1. threefold-coordinated As with a dangling bond, bonded to one As, one Ga and one In, near the interface of Al2O3 on the As-terminated In0.5Ga0.5As(001) surface, 1.4 Å into the In0.5Ga0.5As from interface 2, the lower As-terminated (001) face of In0.5Ga0.5As against Al2O3, total charge 0, reaction: among the atoms of As• + HF, a step that breaks As-H and forms As-H: HSE06 (remark: one path at one site in one model; the dangling bond's spin starts on another atom; the products have a lower arrangement; not checked against measurements) energy of the final state relative to the neutral dangling bond alone and HF in the gas -1.32 eV
2. unsaturated bond on a Ge atom bonded to three other Ge atoms, close to the interface of GeO2 on Ge(001), 1.5 Å into the Ge from interface 2, total charge 0, reaction: Ge• + HF → Ge-F + H: r2SCAN+rVV10 (remark: one path at one site in one model; the released atom ends up bonded, not free; not checked against measurements) energy of the final state relative to the neutral dangling bond alone and HF in the gas 0.32 eV, reaction energy from separated reactants to separated products 1.62 eV